DFT results

With DD-RSH-CAM, we obtain for a Ba_Al center in ordered AlSb0.75As0.25 in P-43m (ordered alloy) a minimum Ba–As interatomic distance in charge state +1 of 2.97 angstrom, a Δr(Ba) from the lattice site, q = +1 of 1.05 angstrom, a minimum Ba–As interatomic distance in charge state 0 of 2.97 angstrom, a Δr(Ba) from the lattice site, q = 0 of 0.95 angstrom, a minimum Ba–As interatomic distance in charge state -1 of 3.04 angstrom and a Δr(Ba) from the lattice site, q = -1 of 0.88 angstrom. Calculations on an O atom (bonded to 1 In, 1 Ga and 1 Zn; 3.54 Å from the defect) at an O vacancy (charge +2; the missing O was bonded to 2 Ga and 1 Zn; nearest metals Zn at 2.1 Å, Ga at 2.3 Å, Ga at 2.9 Å, Ga at 3.0 Å and Zn at 3.7 Å) in amorphous indium gallium zinc oxide with an atomic ratio of In:Ga:Zn = 1:2:1 with DFT-r2SCAN (remark: not checked against measurements; a learned potential made the glass; without the cell's charged background, about 0.2 eV higher per unit of positive charge; with the core hole its sign may differ) yield an initial-state O 1s core-level shift (CLS) from the mean O binding energy in the defect-free film of 0.33 eV and a defect-induced initial-state shift in the O 1s binding energy of the same atom of 0.07 eV. Calculations on polar orthorhombic Hf0.5Zr0.5O2 (space group Pca2_1) with 3.12% of the cations replaced by Ge and 3.12% by Ti (no applied stress, one quasirandom Hf15Zr15GeTiO64 supercell, single-domain homogeneous reversal by way of the T phase (P4_2/nmc)) with DFT-r2SCAN (remark: not checked against measurements) yield a polarisation switching barrier of 37.7 meV per formula unit, an end-point energy difference of the switching path (final minus initial) at fixed dopant arrangement of 3.9 meV per formula unit and a Ps = ΔP/2 along the c axis of 46.4 μC/cm2. With DFT-HSE06, we obtain for a Si atom (bonded to 2 O at 1.60 to 1.90 Å, 1 C at 1.90 Å and 1 Si at 2.44 Å; 1.6 Å from the defect's centre; 0.6 Å into the amorphous SiO2 from the interface) at an O vacancy with added H (charge +1; 0.7 Å into the amorphous SiO2 from the interface) in a stack of SiO2 on a 4H-SiC(11-20) substrate (remark: one small model of the interface; the passivant doesn't stay bonded at the defect) an IAO-derived net atomic charge q(Si) in the ground state of 1.16 e. With r2SCAN ΔSCF on r2SCAN+rVV10 geometries, we obtain for an O atom (bonded to H and C, and to Hf of the surface; donating an H bond to O) of intact adsorbed CF3COOH on bare m-HfO2(-111) surface (surface coverage 0.76 nm⁻²) (remark: its lab check passed, but had no case like this; at best metastable, as a reacted form is lower; a bond of the surface opens) a BE(O 1s) relative to E_vac of the surface prior to adsorption (single-line experimental calibration) of 538.07 eV, an oxygen 1s core-electron binding energy shift (ΔCEBE) from the same level in the substrate of 2.59 eV, an initial-state contribution to the substrate-referenced oxygen 1s binding-energy shift of 1.45 eV and a ΔBE_final(O 1s) vs. substrate peak of 1.14 eV. With LAK ΔSCF on r2SCAN geometries, we obtain for an O atom (of a hydroxyl; neighbours In at 2.19 Å (which has 6 O), In at 2.20 Å (6 O), In at 2.34 Å (4 O); H at 0.974 Å; 0.97 Å from the defect) at interstitial H (charge -1; as a hydroxyl; nearest metals In at 2.5 Å, Ga at 2.6 Å, In at 2.6 Å, In at 2.7 Å and In at 3.3 Å) in amorphous In-Ga-O with In:Ga = 2:1 (remark: a learned potential made the glass; metals trap two of the electrons, and in HSE06 such forms are almost never as stable as charge +1; without the cell's charged background, about 0.2 eV higher per unit of positive charge) an O 1s binding energy relative to the average for oxygen in the defect-free film of 1.08 eV. With harmonic transition-state theory on rev-vdW-DF2, we obtain for the reaction (Cp)* → cyclo[CCHCHCHCH]* + H* on Al/Cu-terminated θ-CuAl2(101) (remark: this method missed its lab check on barriers) a base-10 logarithm of the forward reaction rate constant in s⁻¹ at 200 °C of -0.9, a base-10 logarithm of the forward reaction rate constant in s⁻¹ at 300 °C of 1.6, a base-10 logarithm of the forward reaction rate constant in s⁻¹ at 400 °C of 3.3 and a log10 of the reverse rate constant in s⁻¹ at 300 °C, per site at unit coverages of 3.7. Calculations on an I_i center in rhodium silicide (RhSi) in Pnma (lowest-energy site, I kicks out Si and occupies its site, I coordinated by 6 Rh and 4 Si, host Si displaced off-lattice) with DFT-r2SCAN yield a q_Bader(I) of 0.18 e and an I Bader volume of 19.2 Å^3. With RPBE//rev-vdW-DF2, we obtain for Al(N(CH3)2)2(ads) + ZrCl4(ads) → Al(N(CH3)2)2Cl(ads) + ZrCl3(ads) on Al-terminated D0₂₃-ZrAl3(110) (remark: this method puts whole depositions too far uphill) a reaction energy at infinite separation of the adsorbed species of 0.44 eV. Calculations on a nearest-neighbor H_i–Cl_C pair in 4H-silicon carbide in P63mc (at a hexagonal (h) C lattice site, total spin moment 1 μB in the +1 charge state and 0 μB in the 0 charge state, a metastable rather than ground state in the +1 charge state) with HISS yield a generalized coordinate change ΔQ, charge states +1/0 of 0.99 amu^½ Å and a largest atomic displacement between the +1 and 0 charge states of 0.12 angstrom. With TASK, we obtain for an O vacancy with added F near the interface of amorphous La2O3 on amorphous SiO2 (1.8 Å into the amorphous La2O3 from interface 1) (remark: one site in one model; a metastable level in HSE06; the glass itself may hold the carrier; includes a wider rearrangement of the stack; the same calculation in HSE06 missed its lab check) an E(+2/+1) − EV, with EV of amorphous La2O3 of 0.41 eV. Calculations on amorphous indium hafnium oxide (In:Hf = 5:1 in atomic ratio) with interstitial hydrogen (in charge state -1, with hydrogen bound to three indium atoms (1.91, 1.97, 2.32 Å) and 2.45 Å from the nearest oxygen) with DFT-r2SCAN (remark: a learned potential made the glass; this method's wavenumbers just missed their lab check) yield a frequency of the highest harmonic H mode of 1424 cm^-1 and a QB(H) of -0.50 e. With DFT-r2SCAN, we obtain for a Ga atom (bonded to 4 O; 3.34 Å from the defect) at interstitial H (charge -1; as a hydroxyl; nearest metals Ga at 2.5 Å, Ga at 2.7 Å, Ga at 3.1 Å, Ga at 3.3 Å and Ga at 3.3 Å) in amorphous Ga-Zn-O with Ga:Zn = 2:1 (remark: such values missed their lab check; a learned potential made the glass; metals trap two of the electrons; includes a lasting rearrangement of the glass) a ⁷¹Ga C_Q of 14.1 MHz and an EFG asymmetry parameter η of 0.53. Calculations on the product complex for the gas-phase ligand-exchange reaction Rh(CH3)Cl2 + Al(CH3)3 → Rh(CH3)2Cl + Al(CH3)2Cl (triplet spin state) with ωB97M-V//ωB97X-D3(BJ) (remark: not checked against measurements) yield a H_rel (298 K, separated reactants as zero) of -203.5 kJ mol⁻¹. With r2SCAN ΔSCF on r2SCAN+rVV10 geometries, we obtain for a C atom (bonded to H, 2 C and Ru, and to W of the surface) of intact adsorbed (benzene)(1,3-cyclohexadiene)ruthenium on bare W(110) (coverage 0.88 per nm²) (remark: not checked against measurements; partly dissociated, with a bond stretched by over 18%) a core-level C 1s binding-energy shift (relative to C bonded to H, 2 C and Ru in gaseous Ru(C6H6)(chd), a mean over 6 such atoms, after adding the adsorbate-free surface's work function) of -0.98 eV, an initial-state part of the C 1s shift (relative to C bonded to H, 2 C and Ru in gaseous Ru(C6H6)(chd), a mean over 6 such atoms, after adding the adsorbate-free surface's work function) of 1.41 eV and a final-state (screening) part of the C 1s shift (relative to C bonded to H, 2 C and Ru in gaseous Ru(C6H6)(chd), a mean over 6 such atoms, after adding the adsorbate-free surface's work function) of -2.39 eV. Calculations on the gas-phase ion-pair formation e⁻ + MgCp(iPr) → MgCp⁻ + iPr⁺ + e⁻ with PBE0-D3(BJ)//ωB97X-D3(BJ) (remark: not checked against measurements) yield a thermochemical threshold Eth(0 K) of 8.50 eV. With DFT-HSE06, we obtain for a nearest-neighbor N_i–Fe_Ga pair in hexagonal gallium nitride (charge -1, spin 3/2, about Cs symmetry, nucleus: Ga with 4 N at 1.92 to 1.96 Å, 3.06 Å from the atom with the most spin, mean of 2 alike) (remark: the isotropic part lacks core polarization) a ⁶⁹Ga isotropic hyperfine coupling of 7.77 MHz and a ⁶⁹Ga anisotropic hyperfine parameter b (A∥ = a + 2b) of 0.87 MHz. With DFT-PBEsol, we obtain for an isolated Au adatom at the B-type step (triangular microfacet) on Rh(111) (remark: the same calculation in r2SCAN+rVV10 missed its lab check on metal adatoms) an adsorption energy at the step foot, relative to the free atom (negative = bound) of -4.047 eV. With LDA on r2SCAN+rVV10 geometries, we obtain for a free-standing (001) film of 6 cation layers cut from antipolar orthorhombic (Pbca) HfO2 (indexed on a 10.0 × 5.2 × 5.0 Å cell, bare, doped with 1 Al for Hf and 1 interstitial H per 52 Å² cell, dopants in the outermost cation layer) (remark: not checked against measurements) an Al dopant formation energy with α-Al2O3 and H2O as sources and monoclinic HfO2 as sink of -1.142 eV per Al and a vacuum-level offset of the doped film minus that of the undoped film (dopant-side face relative to the opposite face) of -0.94 eV. With DFT-r2SCAN, we obtain for the near-interfacial P_Si defect with H incorporated in Si4O5N2-on-Si(001) (3.5 angstroms inside the silicon from interface 1) (remark: one site in one model; one charge is only metastable; its depth differs with its charge; the same calculation in HSE06 missed its lab check) a trap energy ET − EV for the +1/0 transition, referenced to the Si valence band of -0.29 eV. Calculations on the reaction I(g) → I(surface) on initially bare InP(110), after adsorbing 1.4 I per nm² (1.47 nm² cell) with r2SCAN+rVV10 (remark: this method missed its lab check on metals) yield an average reaction energy from zero to this coverage of -2.24 eV. Calculations on aqueous Si-O scission with H3PO4 as the etching species (SiF3-OSiH3 cluster for SiO2) (2 additional explicit water molecules, 1 M etchant, associative mechanism) with ωB97M-V/SMD//B3LYP-D4 (remark: this method missed its lab check) yield a ΔG of the reactant complex vs. separated reactants (25 °C) of 23.5 kJ mol⁻¹, a relative Gibbs energy of intermediate 1 (adduct, 25 °C, separated reactants = 0) of 10.6 kJ mol⁻¹, a relative free energy of TS2 at 25 °C (Si-O bond formation, separated reactants taken as zero) of 41.0 kJ mol⁻¹, a ΔG(separated reactants → adduct Int2) at 25 °C of 19.9 kJ mol⁻¹, a G_rel of the 3rd intermediate (adduct, T = 25 °C, zero at isolated reactants) of 22.3 kJ mol⁻¹ and a Gibbs free energy of the fourth transition state (H transfer) relative to the separated reactants at 25 °C of 39.6 kJ mol⁻¹. With r2SCAN on r2SCAN+rVV10 geometries, we obtain for a Cl atom (in ClSb; bonded to Sb) of the adsorbed product of the step O-H* + O-SbCl2* → (O)2SbCl* + HCl (earlier: SbCl3 binds at O-H and loses Cl as HCl) on amorphous SiO2 with 4.1 OH groups/nm² (surface coverage 0.69 nm⁻²) (remark: one small patch, and a learned potential made the glass; the surface is metastable, as it has a lower form; the product may have lower forms; less sure, as electrons probably drifted into a level that the hole pulls down) a Bader charge of Cl with the core hole (hole charge included) of 0.12 e and a number of electrons gained by the adsorbate on core-hole formation from Bader analysis, which overestimates the charge transfer of 0.21. With LAK on r2SCAN geometries, we obtain for a Zn atom (bonded to 4 O; 2.52 Å from the defect) at an O vacancy holding two H (charge +2; as one H on metal and a hydroxyl; the missing O was bonded to 1 In, 1 Ga and 2 Zn; nearest metals Zn at 2.0 Å, Zn at 2.0 Å, In at 2.2 Å, Ga at 2.4 Å and Zn at 3.4 Å) in amorphous indium gallium zinc oxide with an atomic ratio of In:Ga:Zn = 1:1:2 (remark: such values missed their lab check; a learned potential made the glass) a ⁶⁷Zn C_Q of 17.9 MHz. Calculations on ring-opening reaction of cyclo[CCHCH(O)CHCH]* to adsorbed CHCCHCHCHO over Pt(111) with rev-vdW-DF2 (remark: this method missed its lab check) yield an Ea from the adsorbed reactant of 0.82 eV. Calculations on an O atom (neighbours In at 2.03 Å (which has 6 O), In at 2.04 Å (5 O), In at 2.10 Å (5 O)) in amorphous In-Zn-O with In:Zn = 5:1 (quenched structure 3, no defects, broadening of 1 eV, energy axis shifted so the ZnO peak matches experiment) with r2SCAN with a full core hole (remark: such values missed their lab check; a learned potential made the glass) yield an E_onset (O K-edge, σ = 0.25 Mb) of 531.49 eV, an O K-edge XAS centroid (528–548 eV) of 538.47 eV, an O K-edge XANES peak energy (peak 1 of 3) of 536.2 eV, an O K-edge NEXAFS peak energy (2nd peak out of 3) of 537.7 eV and an O K-edge absorption peak energy (3rd of 3 peaks) of 546.6 eV. With r2SCAN on HSE06 geometries, we obtain for a S_O center in monoclinic gallium(III) oxide (charge +1, spin 1/2, on the O site with 3 Ga at a mean 1.91 Å, about C1 symmetry, nucleus: O with 4 Ga at 1.89 to 2.12 Å, 2.92 Å from the atom with the most spin) (remark: this charge is never the stable one; in a test radical the isotropic part was over 25% off the all-electron value) an isotropic ¹⁷O HFCC of -12.1 MHz and a ¹⁷O dipolar hyperfine coupling T (A∥ = a_iso + 2T) of -5.06 MHz. With r2SCAN+rVV10, we obtain for the band of the N-H stretch of weakly hydrogen-bonded NH bonded to two Si (one mode per cell) at the reacting site before the step N-H* + N-HfCl3* → (N)2HfCl2* + HCl (earlier: HfCl4 binds at N-H and loses Cl as HCl) on β-Si3N4(0001) with 6.0 NH2/nm² and 6.0 NH/nm² (in-plane cell area of 1.5 nm²) (remark: not checked against measurements) an integrated IR absorption intensity per cell, polarised along the surface normal of 13 km/mol. Calculations on a nearest-neighbor Nb_Zr–La_Zr pair in monoclinic zirconium dioxide in P21/c (charge -1, spin 1/2, about C1 symmetry, nucleus: La with 7 O at 2.27 to 2.45 Å, part of the defect, 3.37 Å from the atom with the most spin) with DFT-HSE06 (remark: hardly checked against measurements for such a metal; the isotropic part lacks core polarization) yield an A_iso(¹³⁹La) of 2.47 MHz and a b(¹³⁹La) (A∥ = a_iso + 2b) of 0.59 MHz. With RPBE//rev-vdW-DF2, we obtain for BH2 adsorbed on Ir(211) precovered with 12.8 F per nm² (1.09 nm² cell) (remark: the same calculation in rev-vdW-DF2 missed its lab check on clean surfaces; a bond is so stretched that an adsorbate may be little more than its pieces; the layer rearranges into a higher form than its reference, and a lower one may exist) an energy of formation from BH3(g) and H2(g) of -0.95 eV. With DD-r2SCAN, we obtain for Na on Ca's site next to a vacancy of F in CaF2 in Fm-3m (in its lowest form at each charge) (remark: the supercell may bias an open shell's anisotropy; not checked against measurements) a lowest principal value of the elastic dipole tensor for q = +1, EF = E_VBM (positive = expansive) of -2.5 eV, an intermediate principal double-force moment of the defect (elastic dipole, positive = expansive), charge +1, Fermi level at the top of the valence band of 1.9 eV and an elastic dipole tensor, max. principal value (q = +1, EF at VBM, > 0 for expansion) of 2.0 eV. With HSE06 on r2SCAN geometries, we obtain for a Ga atom (bonded to 4 O and 1 H; to 4 O without the defect; 1.78 Å from the defect) at an O vacancy holding one H (charge +1; as H on metal; the missing O was bonded to 1 Ga and 2 Zn; nearest metals Zn at 2.0 Å, Ga at 2.1 Å, Zn at 2.3 Å, Ga at 2.9 Å and Ga at 3.2 Å) in amorphous Ga-Zn-O with Ga:Zn = 1:1 (remark: such values missed their lab check; a learned potential made the glass; the sign means little, as η is near 1) a ⁷¹Ga C_Q of 23.3 MHz.